{"formula": "ordered Sn0.5Si0.5O2", "sg": "No. 4", "xc": "GGA-PBEsol", "energy of formation [eV per atom]": -2.1}